DFT results

Within r2SCAN + spin-orbit coupling, Sc2Zr8O19 in P-4m2 is found to have a valence spin splitting of 0.00 meV and a conduction spin splitting of 0.00 meV. La<sub>3</sub>Sb<sub>2</sub>Se in Immm was studied in r2SCAN+rVV10, where its shear modulus equals 35.3 GPa, its Young's modulus equals 89.1 GPa, its Poisson ratio equals 0.26, its density equals 6.28 g/cm³, its hydrostatic bulk modulus equals 62.3 GPa and its universal anisotropy index equals 1.7.